First-principles data

freestanding ZrO₂ membrane with (101) faces and 5 cation layers, derived from the tetragonal P42/nmc polymorph, indexed on a 3.6 × 3.6 × 5.2 Å cell, with 3 HCl taken up on each face per 45 Å² cell / r2SCAN+rVV10 (remark: not checked against measurements; sensitive to the arrangement of H; the k-mesh can miss a band edge) / ionisation potential averaged over the two faces: 7.64 eV / electron affinity averaged over both surfaces: 3.74 eV / computed energy band gap (counting any surface states): 3.90 eV
a free-standing (001) film of 12 cation layers cut from polar orthorhombic (Pca21) HfO2, polar axis c, 1×2 cell, with 1 × (O²⁻ added on the positive face and O²⁻ taken off on the negative face) per 52 Å² cell / one-shot HSE06 on r2SCAN+rVV10 orbitals and geometries (remark: not checked against measurements; the k-mesh can miss a band edge) / ionisation energy of the positively polarised face: 8.33 eV / IP on the negative side of the polarization: 8.28 eV / E_vac − E_CBM at the positive polar face: 3.36 eV / depth of the conduction band minimum below the vacuum level of the negative polar face: 3.32 eV / computed energy band gap (counting any surface states): 4.96 eV
Pbcn Hf₀.₅Zr₀.₅O₂ (101) slab in vacuum (8 cation layers), indexed on a 4.9 × 5.7 × 5.2 Å cell, Hf and Zr in alternate planes, bare / r2SCAN+rVV10 (remark: not checked against measurements; it may have no barrier to the lower form; only metastable; the k-mesh can miss a band edge) / ionization energy (IE) on the side with the higher vacuum energy: 6.82 eV / ionisation energy on the lower-vacuum-level side: 5.90 eV / E_vac − E_CBM at the surface with the higher vacuum level: 3.13 eV / E_vac − E_CBM on the side where the vacuum level is lower: 2.21 eV / computed energy band gap (counting any surface states): 3.69 eV